Calculated properties

| Compound | System | Method | Remark | Result |
|---|---|---|---|---|
| clean NiSi(010) slab (Miller indices referred to the Pnma cell with b shortest) | surface Si atom (bonded to 4 Ni and Si, and to O of the adsorbate; level with the adsorbate-free surface's top heavy atom) beside intact adsorbed AlMe2(OiPr), adsorbed at an areal density of 0.44/nm² | r2SCAN on r2SCAN+rVV10 geometries | the thin slab distorts; the surface is metastable, as it has a lower form; at best metastable, as a reacted form is lower | net Bader charge of the silicon atom in the ground state 0.93 e; Bader atomic charge q(Si) in the core-hole final state, hole charge counted 0.23 e |
| heavily silicon-doped AlAs (F-43m, 1.4×10²¹ dopant atoms/cm³ on 6.25% of the aluminum sites) | periodically doped with neutral impurities, r2SCAN cell parameters from before doping, excluding SOC | LAK on r2SCAN geometries | the same calculation in HSE06 missed its lab check | optical effective mass of electrons m*_opt 0.535 m_0; unscreened plasma frequency 1.88 eV |
| pristine Ir(111) | ordered monolayer of the phosphonic acid C11H25O4P (R-PO(OH)2 → RPO3H* + ½ H2, R = 11-hydroxyundecyl), 1-molecule cell, 3.93 molecules/nm² | BEEF-vdW on rev-vdW-DF2 geometries | this kind of calculation missed its lab check; such changes were mostly too negative | work-function modification Δϕ due to the coating -1.75 eV |
| clean m-HfO2(001) | surface Hf atom (bonded to 6 O, and to Cl of the adsorbate; 1.1 Å below the adsorbate-free surface's top heavy atom; one of 2 alike) beside intact adsorbed SiCl4, adsorbed at an areal density of 0.95/nm² | r2SCAN+rVV10 | the surface is metastable, as it has a lower form; at best metastable, as a reacted form is lower | smallest bonded Hf–O distance 1.96 Å; longest Hf-O bond distance 2.50 Å; Hf–Cl bond length to the adsorbate 3.13 Å |